First-principles data

Rb3As4OBr4Cl2F7 in P1
functional: DFT-r2SCAN
magnetic moment per atom: 0.0 μ_B/atom